Calculated properties

[r2SCAN] μ-Nb6Co7 [R-3m]: net magnetization = 0.62 μ_B/atom
[HSEsol] tetragonal V2MnIr9 [P4/mmm] (remark: not the ground state): net magnetization = 0.29 μ_B/atom
[LDA] hexagonal Nb2CrB6 [P6/mmm]: net magnetization = 0.14 μ_B/atom
[HSE06] orthorhombic Co4SiGe [Pmc2_1] (remark: doubtful: the cell isn't fully relaxed): net magnetization = 0.96 μ_B/atom
[TM] hcp Co: net magnetization = 1.61 μ_B/atom [measured: saturation moment per atom 1.72 μB (extrapolated to 0 K)]
[PBEsol] tetragonal RuFe2ZnC [P4/mmm], at p = 5 GPa: net magnetization = 0.76 μ_B/atom
[v2-sregTM] Co5Si3 [Cmmm]: net magnetization = 0.12 μ_B/atom
[HSE06] TbMnSb2 [P4/nmm]: net magnetization = 1.63 μ_B/atom